compound & space group & case & method & remark & ring oscillator stage delay [ps] & energy dissipated per ring stage in one oscillation period [fJ] \\
\hline
SnSe2 & Fd-3m & level: amset, length: 16, thickness: 5, oxide: 1, gates: 2, supply: 0.7, off: -8 & DEVSIM and ngspice, from AMSET on r²SCAN's bands & with a gap too narrow to bar tunnelling & 11.1 & 3.91 \\